Computed values

Compound; Symmetry; Case; Method; Remark; Surface energy γ [J/m^2]
NiAs-type AlP (112̄0); P6₃/mmc; film 10.7 angstroms in thickness; LDA; -; 1.12
tetragonal CaCo₂As₂ (100); P4/nmm; film 6.1 angstroms in thickness; MACE-MPA-0 (machine-learned potential); -; 0.92
rhombohedral Mg₂BiN (112̄0); R3̄m; film 6.6 angstroms in thickness; PET-MAD-S 1.6 (machine-learned potential); -; 1.12
tetragonal Sr₂Ca₂Bi₂S (100); I4/mmm; film 10.3 angstroms in thickness; WC; doubtful: it includes the strain energy of another functional's geometry; 0.61